First-principles data

According to HSE06 hybrid DFT, Ca at the Ga position in corundum-type gallium(III) oxide (remark: the host's gap may be too narrow; not checked against measurements) has a transition level (+/−) above Ev of 0.89 eV and a transition level (+/−) below Ec of 3.75 eV.
According to HSE06 + transition-state theory with r²SCAN prefactors, interstitial H in amorphous In-Ga-Zn oxide (In:Ga:Zn = 2:1:1) (171-atom sample no. 7) (remark: a learned potential made the glass; the activation energy is too high, to judge by measurements) has a log₁₀ Dq (cm² s⁻¹), q = +1, at 100 °C of -16.3.
At the ωB97M-V//r²SCAN+rVV10 level, the ligand transfer F* + Al(CH3)3 → CH3* + AlF(CH3)2, which hands CH3 to a top Al atom (originally bonded to 6 F; already with 1 CH3 in place of as many F) on 6-fold site of α-AlF3(01-12) (simulation cell with a 1.92 nm² cross-section parallel to the surface) (remark: not checked against measurements) shows an E_ads before reaction (negative = bound) of -1.81 eV.
At the HSE06//r²SCAN+rVV10 level, the reaction HCl(g) → HCl(surface, split or whole) on Si0.5Ge0.5(100)-(2×1), with one H on each dimer atom, after adsorbing 4.9 HCl per nm² (1.23 nm² cell) (remark: r2SCAN+rVV10 missed its lab check on metals; a rebuilt layer, which a real surface needn't reach; one random arrangement of the alloy) shows a cumulative average reaction energy up to this coverage, starting from zero of -0.68 eV and an incremental reaction energy, averaged from 3.3 per nm² up to this coverage of -0.72 eV.
According to transition-state theory on r²SCAN+rVV10, the reaction Sn-O + H2O → Sn-OH + H-O of one molecule with one Sn-O bond in amorphous ZnSnO3 (at one 2.02 Å bond picked for a low transition state, with the attacked Sn bonded to 5 O, and the leaving O to 1 Zn and 2 Sn at angles of 117° and 141° to the bond) (remark: not checked against measurements; a learned potential made the glass; other bonds change too; the search is unsure in glasses with a metal; rough, as the saddle's unstable mode wasn't resolved; the energy may include a settling of the glass; no tunnelling or back reaction) has a lg r at 400 °C (reaction frequency r per bond in s⁻¹, gas uptake equilibrated at 1 bar) of 1.7 and a lg r at 900 °C (reaction frequency r per bond in s⁻¹, gas uptake equilibrated at 1 bar) of 2.9.
At the PBEsol ΔSCF on r²SCAN+rVV10 geometries level, an N atom (in a molecule with no bond to the surface; bonded to 2 H and C; accepting an H bond from O, donating an H bond to O) of intact adsorbed ethylenediamine on (101)-oriented α-cristobalite SiO2 with a single-silanol surface concentration of 4.9 × 10¹⁴ cm⁻² (adsorbed at an areal density of 0.61/nm²) (remark: its lab check passed, but had no case like this) shows a N 1s binding energy (referenced to the vacuum level of the adsorbate-free surface, calibrated to one measured line) of 405.13 eV.
At the r²SCAN on r²SCAN+rVV10 geometries level, intact adsorbed PCl3 on hydroxylated (-111) face of monoclinic-phase HfO2 bearing 2.3 terminal and 2.3 bridging OH groups per square nanometer (adsorbed at an areal density of 0.76/nm²) (remark: at best metastable, as a reacted form is lower) shows a ΔE_vac (adsorbate-covered minus adsorbate-free surface) of -0.09 eV.
According to HSE06 on r²SCAN+rVV10 geometries, antipolar o-Hf0.5Zr0.5O2 (Pbca) with 6.25% Li cation substitution compensated by 4.69% vacancies on the O sublattice (no applied stress, one SQS realization with cell contents Hf15Zr15Li2O61) (remark: not checked against measurements) has a theoretical band gap Eg (counting any defect levels) of 5.38 eV.
At the r²SCAN on HSE06 geometries level, a pair made of Sr at the Zr position and a missing O atom in monoclinic zirconium dioxide (charge -1, spin 1/2, on the O site with 3 Zr at a mean 2.09 Å, about C1 symmetry, nucleus: Sr with 6 O at 2.29 to 2.53 Å, part of the defect, 3.78 Å from the atom with the most spin) (remark: the isotropic part lacks core polarization) shows an isotropic ⁸⁷Sr hyperfine coupling constant of -73.5 MHz and a ⁸⁷Sr anisotropic hyperfine coupling b (A∥ = a + 2b) of -6.39 MHz.
At the r²SCAN+rVV10 level, clean InAs(110) with adsorbed SiH2Cl2 (associative (non-dissociative) adsorption at 0.64 nm⁻²) (remark: this method missed its lab check; at best metastable, as a reacted form is lower in r2SCAN+rVV10) shows an adsorption energy (negative if bound) of -0.54 eV.
According to HSE06 hybrid DFT, a missing Y atom in cubic yttria (Y sublattice position coordinated by 6 O atoms, mean separation 2.28 Å, total spin magnetization 0 μB (charge state -1), 1 μB (charge state -2), metastable state of the -2 defect) (remark: one charge is never the lowest (negative U); a lower electronic state was found; one vibration describes it poorly; from an extrapolated curve; such barriers missed their lab check, and real ones can be far lower) has a classical electron capture barrier at charge -1 from the configuration coordinate diagram of 0.08 eV and an Eb (Marcus), electron capture, q = -1 of 0.00 eV.
According to r²SCAN+rVV10, the reaction Cl* + H* → HCl (ligand's removal by adsorbed hydrogen; following HCl → Cl* + H*) on Cu(111) clean surface (cell cross-section 0.88 nm² parallel to the surface) (remark: not checked against measurements) has an energy barrier of 1.57 eV, a barrier for the back reaction of the adsorbed products of 0.14 eV and a maximum uphill energy along the full pathway through desorption, from any state to any later one of 1.67 eV.
At the PBEsol on r²SCAN geometries level, an Fe atom inserted into amorphous Si3N4 (net charge 0, mean of per-cell minimum-energy sites) (remark: not checked against measurements; a learned potential made the glass; the guest binds to a flaw of the glass in some cells; charge or spin leaves the guest in some cells; this method may prefer other sites) shows an incorporation energy with respect to bulk Fe of 1.84 eV and an insertion energy relative to an isolated Fe atom of -3.82 eV.
At the r²SCAN molecular dynamics level, a recoiling P atom in GaP (F-43m) (bonded to 4 Ga, 144-atom cell at 0 K, kicked about 3° off [100], 52° from pointing at a bonded neighbour, on a line that passes 1.8 Å from the Ga atom 4.2 Å ahead) (remark: not checked against measurements; from the kinematics of one head-on collision with a free atom) shows an E_min of Xe ions to transfer Ed (any surviving defect) of 20.2 eV and a minimum electron kinetic energy to reach the recoil threshold for any residual lattice damage of 153 keV.
At the r²SCAN+rVV10 level, a free-standing (0001) film of 4 cation layers cut from hexagonal (P-3m1) La2O3 (hkl for a 3.9 × 3.9 × 6.1 Å cell, 2×2 in-plane cell, +5 HF per face per 53 Å²) (remark: not checked against measurements; the film left that phase as it relaxed, and what it became depends on the search; the phase may yet survive in DFT; sensitive to the arrangement of H) shows a magnitude of the vacuum-level offset between the two faces of 0.01 eV.
At the PBE0-D3(BJ)/SMD//B3LYP-D4 level, Si–N bond scission in aqueous Si(OH)3-N(CH3)2, a molecular model of SiCN, by H2O with the aid of H3PO4 (3 extra explicit H2O, [etchant] = 1 M, associative pathway) (remark: this method missed its lab check; the change with temperature is unreliable; ωB97M-V's Si-N barriers are far below those from measured etch rates) shows a log10 k (Eyring, per bond, k in s⁻¹, 80 °C, 1 M etchant) of 9.2 and a log10 k (Eyring, per bond, k in s⁻¹, 160 °C, 1 M etchant) of 9.8.
According to r²SCAN with half a core hole, an O atom (neighbours Ga at 1.87 Å (which has 4 O), Zn at 2.07 Å (5 O), In at 2.18 Å (5 O), In at 2.18 Å (6 O)) in amorphous oxide with a metal composition of In:Ga:Zn = 10:1:1 (quenched sample no. 5, free of defects, convolved with a 1 eV broadening function, energies calibrated on the observed peak of ZnO) (remark: such values missed their lab check; a learned potential made the glass) has an O K-edge onset energy (σ = 0.25 Mb) of 532.49 eV, a centroid energy of the O K-edge absorption spectrum between 528 and 548 eV of 538.92 eV, an O K-edge XANES peak energy (peak 1 of 3) of 535.8 eV, an energy of the 2nd of 3 peaks in the O K-edge XANES of 544.9 eV and an E_peak (O K-edge absorption, peak 3 of 3) of 546.7 eV.
At the r2SCAN meta-GGA level, an O atom (bonded to 2 Ga and 1 Zn; 2.85 Å from the defect) at interstitial H (charge -1; as H on metal; nearest metals Zn at 1.7 Å, Zn at 1.7 Å, Ga at 2.5 Å, Ga at 3.1 Å and Ga at 3.3 Å) in non-crystalline Ga-Zn oxide of metal composition Ga:Zn = 2:1 (remark: such values missed their lab check; a learned potential made the glass; usually not the lowest form at this charge; includes a lasting rearrangement of the glass) shows an electric quadrupole coupling constant C_Q of the O-17 nucleus of 5.73 MHz and an electric field gradient asymmetry parameter of 0.41.
According to HSE06 hybrid DFT, substitutional Zn on an Si site near the amorphous SiO2/amorphous InGaZnO4 interface (z = 2.1 Å into a-SiO2 (z = 0 at interface 2), bonding neighbors: 4 O) (remark: one site in one model) has a net spin magnetic moment in charge state -1 of 1 μB, a shortest bond distance from the Zn atom, to a neighbouring O, charge state -1 of 1.827 Å, a q_IAO(Zn), charge state -1 of 1.54 e and a highest Hirshfeld atomic spin density, on O, q = -1 of 0.49 μB.
At the RPBE//rev-vdW-DF2 level, HCOOH* → HCOO* + H* on Ru(10-15) precovered with 1.2 dmbd nm⁻² (1.69 nm² cell, dmbd: 2,3-dimethylbutadiene) (remark: not checked against measurements; an adsorbed state may be short-lived) shows a reaction energy with each species adsorbed separately of -1.38 eV.
At the r²SCAN + T-matrix and Boltzmann transport level, Sc at the C position in 4H-silicon carbide (Sc_C(h) in 4H, charge state +3, 2 unpaired e⁻, off-center, interstitial–vacancy-pair-like, phonon scattering by free carriers omitted, N = 1×10^20 cm^-3) (remark: this method missed its lab check on dopants that give free carriers; leaves out scattering by the defect's spin or reorientation) shows an avg. phonon-defect scattering rate (ΔM only, f = 2 THz) of 0.10 ns⁻¹, an avg. phonon-defect scattering rate (ΔM only, f = 3 THz) of 0.59 ns⁻¹, an avg. phonon-defect scattering rate (ΔM only, f = 4 THz) of 2.3 ns⁻¹, an avg. phonon-defect scattering rate (ΔM only, f = 6 THz) of 22 ns⁻¹, an avg. phonon-defect scattering rate (ΔM only, f = 8 THz) of 95 ns⁻¹ and an avg. phonon-defect scattering rate (ΔM only, f = 12 THz) of 36 ns⁻¹.
According to r²SCAN on r²SCAN+rVV10 geometries, a surface Ir atom (bonded to H and 9 Ir; level with the adsorbate-free surface's top heavy atom; one of 3 alike) beside reacted SiH2(NMe2)2 (split into C4H12N2Si (on Ir) and 2 × H (on Ir)) on clean Ir(111) surface (adsorbed at an areal density of 0.98/nm²) (remark: other products may be lower) has a ground-state partial charge on Ir from Bader analysis of -0.06 e and a net Bader charge of the core-ionized iridium atom, core-hole charge included of -0.21 e.
According to r2SCAN meta-GGA, an In atom (neighbours O at 2.09, 2.16 and 2.17 Å; nearest metal Zn at 3.15 Å; 2.15 Å from the defect) with the most spin in its sphere at an O vacancy with one H 3.0 Å away (charge 0; as H on metal; the missing O was bonded to 2 Ga and 1 Zn; the metals nearest to the vacant site are Zn at 2.1 Å, In at 2.1 Å, In at 2.5 Å, Ga at 3.2 Å and Ga at 3.6 Å) in amorphous oxide with a metal composition of In:Ga:Zn = 2:3:1 (remark: not checked against measurements; a learned potential made the glass; this method's Ga and In couplings were 30 to 70% too small in two measured radicals; the isotropic part lacks core polarization; this form is never the stable one in HSE06) has an A_iso(¹¹⁵In) of 5739 MHz, a ¹¹⁵In HFCC (smallest-magnitude principal component) of 5656 MHz, a principal hyperfine parameter Aii of ¹¹⁵In (second largest in magnitude) of 5663 MHz and a largest-magnitude eigenvalue of the In-115 hyperfine matrix of 5899 MHz.
According to r²SCAN on HSE06 geometries, Al on Si's site next to Au on Si's site in diamond cubic Si (Fd-3m) (charge 0, spin 1, about C3v symmetry, nucleus: Si with 4 Si at 2.35 to 2.36 Å, 5.94 Å from the atom with the most spin, mean of 6 alike) (remark: the ground state is unsure) has a net unpaired spin inside the atomic Voronoi polyhedron of 0.032 electrons.